harmonic transition-state theory on rev-vdW-DF2 gives the decomposition of surface-bound O3 to surface-bound O2 and O on Rh(111) with 4.0 coadsorbed Cl atoms per nm² (surface cell area 1.01 nm²) (remark: this method missed its lab check on clean surfaces' barriers; a stray imaginary mode, so a lower structure may lie near; any barrier to entering the layer is left out; no saddle was found on the path) a base-10 logarithm of the reaction probability per incident gas molecule at 300 °C, if not blocked by the layer of 0.0.

harmonic transition-state theory on RPBE//rev-vdW-DF2 predicts that the reaction HI* → H* + I* on Ir(111) precovered with 1.9 (Cp) per nm² (surface cell area 1.61 nm²) (remark: the layer has a lower arrangement that the search missed; counts from the reactant's rearranged layer; the top may be too high, as its layer is in a higher form than the reactant's; any barrier to entering the layer is left out; the saddle is mainly another motion than the bond's breaking) has a base-10 logarithm of the reaction probability per incident gas molecule at 300 °C, if not blocked by the layer of -5.7.

harmonic transition-state theory on rev-vdW-DF2 gives the decomposition of CH3CH2I* to C2H5* + I* over Mo(110) in the presence of coadsorbed cyclopentadienyl (Cp) at 2.3 nm⁻² (surface cell area 1.75 nm²) (remark: this method missed its lab check on clean surfaces' barriers; any barrier to entering the layer is left out) a base-10 logarithm of the reaction probability per incident gas molecule at 300 °C, if not blocked by the layer of 0.0.

harmonic transition-state theory on r²SCAN+rVV10//rev-vdW-DF2 predicts that the reaction BH3* → BH2* + H* on Ru(0001) precovered with 3.1 Me-amd per nm² (1.59 nm² cell, Me-amd: N,N'-dimethylacetamidinate) (remark: the same calculation in rev-vdW-DF2 missed its lab check on clean surfaces' barriers; any barrier to entering the layer is left out) has a base-10 logarithm of the reaction probability per incident gas molecule at 300 °C, if not blocked by the layer of 0.0.